| Crystal | Space group | Theory | Conduction-band effective mass [m_0] |
|---|---|---|---|
| Li2PaTe3 | C2/m | r²SCAN+rVV10 | 3.80 |
| C18H15ClO4 | P21 | r²SCAN+rVV10 | 14.00 |
| SmP5O14 | P21/c | r2SCAN | 0.56 |
| La3NdO4Se3 | Amm2 | r2SCAN | 0.32 |
| Cs5AtBr4 | Immm | r²SCAN+rVV10 | 0.37 |
| Sr8Ga16S31 | P1 | r2SCAN | 3.40 |
| Sm6IrO12 | R-3 | r2SCAN | 28.00 |
| C10H20N2O2 | P-1 | r²SCAN+rVV10 | 21.00 |
| LiZnSb | F-43m | r2SCAN | 0.29 |
| Ca3Mn2Si4O14 | C2/c | r²SCAN+U | 12.00 |
| chlorobenzoic acid (C7H5O2Cl) | P-1 | r²SCAN+rVV10 | 4.00 |
| Cs2NaEuCl6 | Fm-3m | r²SCAN+rVV10 | 6.30 |